DFT-HSE06 gives Ga substituting for Li in ferroelectric LN [R3c, no. 161] (remark: the host's gap is unsure) a transition level below conduction band (+2/+1) of 0.54 eV.
PBEsol + Landauer transport gives Ru solute at the bcc Mo Σ7 (321)[-111] STGB (substituting for Mo, 1.08 solute atoms per nm²) (remark: the same calculation in r2SCAN missed its lab check on pure metals' clean boundaries; may not be converged) a specific resistance added to the clean boundary's of 0.014 fΩ m², a specific resistance of 0.752 fΩ m², a mean electron reflection probability of 48.1 % and a Landauer conductance per area of 0.6396 ×10¹⁵ S/m².
DFT-r2SCAN gives a Ga atom (bonded to 4 O; 3.26 Å from the defect) at an O vacancy holding one H (charge -1; as H on metal; the missing O was bonded to 2 Ga and 1 Zn; nearest metals Zn at 1.7 Å, Ga at 1.7 Å, Ga at 2.1 Å, Zn at 3.4 Å and Ga at 3.5 Å) in amorphous Ga-Zn oxide (Ga:Zn = 1:1) (remark: not checked against measurements; a learned potential made the glass; metals trap two of the electrons; without the cell's charged background, about 0.2 eV higher per unit of positive charge; with the core hole its sign may differ) an initial-state Ga 1s binding-energy shift (relative to its element's mean in the defect-free film) of -0.42 eV and an initial-state Ga 1s binding-energy shift (relative to the same atom without the defect) of 0.08 eV.
DFT-HSE06 predicts that Sn substituting for Se in Zn4SeS3 [P-43m, no. 215] (an ordered alloy) (remark: the host's gap may be too narrow) has a transition level above valence band (+4/+1) of 0.78 eV, a transition level below conduction band (+4/+1) of 2.25 eV, a transition level above valence band (+1/0) of 1.47 eV, a transition level below conduction band (+1/0) of 1.56 eV, a transition level above valence band (0/-1) of 2.09 eV and a transition level below conduction band (0/-1) of 0.94 eV.
DFT-r2SCAN predicts that C-doped AlAs (F-43m, 6.8×10²⁰ cm⁻³, 3.12% of Al sites substituted) (periodic array of neutral dopants, at the undoped r2SCAN lattice, no spin-orbit coupling) (remark: not checked against measurements) has a calculated change in the band gap on doping (between the host-like band edges) of -0.037 eV.
DFT-HSE06 gives Ge on Y's site next to interstitial H in cubic Y2O3 [Ia-3] (in its lowest form at each charge) (remark: the pair may not be bound; its two charges lie on unlike sites or axes; not checked against measurements) a transition level above valence band (0/-2) of 4.13 eV, a pressure coefficient of the transition level's height above the valence band (0/-2) of 11 meV/GPa and a pressure coefficient of the transition level's depth below the conduction band (0/-2) of 18 meV/GPa.
DFT-r2SCAN predicts that the Mg–B complex (Mg_{Ga}–B_{Ga}) in wurtzite gallium(III) nitride [P63mc, no. 186] (charge 0, C1 symmetry, local vibrational mode: the 9th highest of 9, in a phonon gap) has a share of the mode's kinetic energy (on an N 1.55 Å from the defect's B) of 0.27, a share of the mode's kinetic energy (on the defect's B) of 0.19, a share of the mode's kinetic energy (on an N 1.49 Å from the defect's B) of 0.17, a share of the mode's kinetic energy (on an N 1.53 Å from the defect's B) of 0.16 and a share of the mode's kinetic energy (on a nearby Mg) of 0.04.
r2SCAN on r2SCAN+rVV10 geometries gives the reaction Si-Si + HCl → Si-Cl + H-Si of one molecule with one Si-Si bond in amorphous hydrogenated silicon-rich nitride (SiN:H) with 13 atomic percent hydrogen (simulation cell Si52N56H16) (at the bond with the lowest transition state found) (remark: barely checked against measurements; the glass is a bond-switching model; probably about 0.2 eV too low, to judge by coupled cluster on molecules; the molecule may have easier ways to react; the attacked bond doesn't fully break; a higher saddle may lie on the way) an activation barrier (from the molecule's lowest state beside the bond) of 1.24 eV.
r2SCAN+rVV10 predicts that antipolar Pbca-ZrO2 with 6.25% of the host cations replaced by magnesium and 3.12% of the oxygen sites left vacant to compensate (clamped to the polar phase's (001) plane at 0% biaxial strain, in its own lowest orientation, one quasi-random Zr30Mg2O62 cell) (remark: not checked against measurements) has a shortest edge of the pseudocubic cell of 5.067 Å, a middle edge of the pseudocubic cell of 5.091 Å and a longest edge of the pseudocubic cell of 5.239 Å.
DFT-r2SCAN gives a Zn atom (bonded to 4 O at 1.86 to 2.11 Å) in amorphous Ga-Zn oxide (Ga:Zn = 1:2) (defect-free, quenched sample 5) (remark: such values missed their lab check; a learned potential made the glass) a quadrupole coupling C_Q of ⁶⁷Zn of 33.6 MHz and a field-gradient asymmetry η of 0.52.
LAK on r2SCAN geometries gives an In atom (bonded to 5 O; to 6 O without the defect; 2.60 Å from the defect) at an O vacancy with one H 3.4 Å away (charge -1; as H on metal; the missing O was bonded to 3 In and 1 Zn; the metals nearest to the vacant site are Ga at 1.6 Å, In at 1.7 Å, In at 2.4 Å, Zn at 3.0 Å and In at 3.6 Å) in amorphous In-Ga-Zn-O (In:Ga:Zn = 2:1:1) (remark: such values missed their lab check, which had only other elements; a learned potential made the glass; metals trap two of the electrons, and in HSE06 such forms are almost never as stable as charge +1; the sign means little, as η is near 1) a quadrupole coupling C_Q of ¹¹⁵In of -188 MHz.
rev-vdW-DF2 gives the reaction AlH(CH3)2* → Al(CH3)2* + H* on Al-terminated RuAl(100) precovered with 1.9 chd per nm² (1.61 nm² cell, chd: 1,3-cyclohexadiene) (remark: this method missed its lab check on clean surfaces' barriers; the program warned about an electronic state) an activation barrier from the adsorbed reactant of 1.04 eV, a reverse activation barrier from the separately adsorbed products of 0.43 eV and an energy of the transition state relative to the gas-phase reactant of -1.02 eV.
DFT-PBEsol predicts that the band of the antisymmetric Si-H stretch of SiH3 bonded to C (mixed with the antisymmetric Si-H stretch of SiH3 bonded to Si; one mode per cell) at the reacting site after the step Si2H6(g) → SiH3* + SiH3* (at the two atoms of one dimer (bare Si and bare C)) on otherwise H-covered Si(001)-2×1 (2.4 nm² cell) (remark: not checked against measurements; the product may have lower forms; rough, from few k-points) has an infrared intensity (per cell, summed over both in-plane directions) of 220 km/mol.
harmonic transition-state theory on r2SCAN+rVV10//rev-vdW-DF2 predicts that H loss from Ta(CH3O)5(NH3)* to give Ta(CH3O)5(NH2)* and H* on the N-terminated (10-11) facet of epsilon-TaN (remark: the same calculation in rev-vdW-DF2 missed its lab check on barriers; the barrier may be too low, as DFT didn't follow the whole path) has a log10 of the forward rate constant in s⁻¹ (200 °C) of 1.5, a log10 of the forward rate constant in s⁻¹ (300 °C) of 3.4, a log10 of the forward rate constant in s⁻¹ (400 °C) of 4.8 and a log10 of the backward rate constant in s⁻¹ (300 °C, per site at unit coverages) of -1.2.
r2SCAN+rVV10 gives the band of the O-H stretch of hydrogen-bonded OH bonded to In and Si (one mode per cell) at the reacting site after the step In-O-H* + HfCl4 → In-O-HfCl3* + HCl (earlier: InMe3 binds at O-H and loses Me as CH4, then H2O replaces the grafted group's Me with OH, releasing CH4 (twice)) on (101)-oriented alpha-cristobalite SiO2 with 4.9 Q3 Si-OH surface sites per nm² (1.6 nm² cell) (remark: such values missed their lab check in r2SCAN+rVV10; the product may have lower forms) a harmonic wavenumber of 3259 cm-1 and a harmonic wavenumber with D in place of H of 2378 cm-1.
r2SCAN+rVV10 predicts that the band of the rock of CH3 bonded to N (mixed with the antisymmetric deformation of CH3 bonded to N; the highest in wavenumber of 3 such; 4 modes per cell) at the reacting site after the step Hf(NMe2)4 → Hf(NMe2)3* + NMe2* on Ru(0001), with a quarter layer of O in hcp hollows (2×2) (1.0 nm² cell) (remark: such values missed their lab check in r2SCAN+rVV10; the product may have lower forms) has a harmonic wavenumber of the band's lowest mode of 1220 cm-1 and a harmonic wavenumber of the band's highest mode of 1266 cm-1.
DFT (LDA) predicts that bilayer MgI2 (antiparallel, AbC AcB stacking) (sites lettered from the bottom, anions in capitals) (remark: not checked against measurements) has a calculated band gap of 3.38 eV.
DFT-HSE06 gives Mg on Al's site next to Si on Al's site in θ-Al2O3 [C2/m] (charge +1, spin 1/2, on the Al site with 4 O at a mean 1.77 Å and the Al site with 6 O at a mean 1.93 Å, about C1 symmetry, nucleus: O with 3 Al at 1.76 to 1.89 Å, 2.96 Å from the atom with the most spin) (remark: HSE06, which gave the structure, may spread the hole too far) a principal ¹⁷O hyperfine value (smallest in size) of 0.70 MHz, a principal ¹⁷O hyperfine value (middle in size) of 0.78 MHz, a principal ¹⁷O hyperfine value (largest in size) of -17.6 MHz and a core-polarization part of the isotropic ¹⁷O hyperfine coupling of 4.87 MHz.
optB88-vdW//rev-vdW-DF2 predicts that the splitting of surface-bound SiHCl3 into surface-bound SiHCl2 and Cl on the Co/Si-terminated (100) face of CoSi already carrying 3.4 CH2CHCH2 adsorbates per square nanometer (1.17 nm² cell) (remark: the same calculation in rev-vdW-DF2 missed its lab check on clean surfaces' barriers; the barrier may be too high, as the path starts above the reactants' lowest state; the layer rearranges into a higher form than its reference, and a lower one may exist; the barrier may be too low, as DFT didn't follow the whole path) has an energy of the transition state relative to the gas-phase reactant of -0.08 eV and an energy of the transition state less that on the clean surface, both relative to the gas of 0.89 eV.
ωB97M-V//ωB97X-D3(BJ) gives the gas-phase abstraction Ta((CH3)3CN)(N(CH3)2)3 + OH → Ta(CH3C(CH2)(CH3)N)(N(CH3)2)3 + H2O (remark: this method missed its lab check on activation energies) an activation enthalpy at 298 K (from separated reactants, doublet path) of -10.2 kJ/mol.
DD-PBE0 predicts that interstitial H in amorphous In-Ti oxide (In:Ti = 5:1) (mean over sites) (remark: a learned potential made the glass; not checked against measurements; in r2SCAN it would probably ionise first at some sites) has a lowest single-hop barrier (charge -1, H moves among the metals) of 0.67 eV.
r2SCAN-D4/SMD//B3LYP-D4 gives Si–N scission by 2 HF(aq) in the Si(CH3)(OH)2-NHSiH3 cluster representing SiCN (3 further explicit waters, etchant at 1 mol/L, its parts already together, associative path) (remark: this method missed its lab check; ωB97M-V's Si-N barriers are far below those from measured etch rates) a Gibbs energy barrier at 25 °C (largest rise from the reactants or any minimum reached first) of 37.6 kJ/mol and a log10 of the Eyring rate per bond in s⁻¹ (25 °C, 1 mol/L of preassociated etchant) of 6.2.
binary-encounter-Bethe (BEB) theory on G0W0 levels//ωB97X-D3(BJ) predicts that gaseous AlH2(nBu) (name: butyldihydridoaluminium) (remark: not checked against measurements) has an electron-impact ionization rate coefficient (Maxwellian electrons, kT = 2 eV) of 3.7e-16 m³/s, an electron-impact ionization rate coefficient (Maxwellian electrons, kT = 3 eV) of 3.3e-15 m³/s, an electron-impact ionization rate coefficient (Maxwellian electrons, kT = 5 eV) of 2.2e-14 m³/s and an electron-impact ionization rate coefficient (Maxwellian electrons, kT = 10 eV) of 1.1e-13 m³/s.
PBEsol on HSE06 geometries predicts that Tc substituting for Ti in rutile titania [P42/mnm, no. 136] (charge 0, spin 3/2, about D2h symmetry, nucleus: O with 2 Ti at 1.95 Å and 1 Tc at 2.00 Å, 2.0 Å from the atom with the most spin, mean of 2 alike) has an isotropic ¹⁷O hyperfine coupling a of 2.07 MHz, an axial ¹⁷O hyperfine coupling b (A∥ = a + 2b) of 1.41 MHz, a quadrupole coupling eQVzz/h of ¹⁷O of -2.47 MHz and a net spin on the atom (in its Voronoi cell) of 0.071 electrons.